formula  case  functional  remark  energy change on moving the solute from a substitutional site in bulk RhAl to the segregation site [eV]
Ru substituting for Rh at the Σ3 (112)[1-10] symmetric tilt grain boundary in RhAl with the CsCl structure  substituting for Rh 1.4 Å from the boundary plane, one solute atom per 0.87 nm²  r2SCAN meta-GGA  not checked against measurements  0.34